When the reaction cyclo[C(C(C)(CH))CHCHCCHCH]* → CHCHC(C(C)(CH))CHCHC* on Ru(10-11) is calculated with r2SCAN+rVV10//rev-vdW-DF2 (remark: not checked against measurements), the reaction energy with each species adsorbed separately is -0.50 eV.

When the reaction CCCHCHCC* → CHCHCC* + C2* on Mo(321) is calculated with r2SCAN+rVV10//rev-vdW-DF2 (remark: not checked against measurements), the reaction energy with each species adsorbed separately is -0.54 eV.